First-principles data

trigonal Sc$_4$AlBN$_6$ (space group P3m1), on the lattice of Ga4AlBN6 by GGA-PBEsol -> hole eff. mass (directional harmonic avg.) 2.082 m0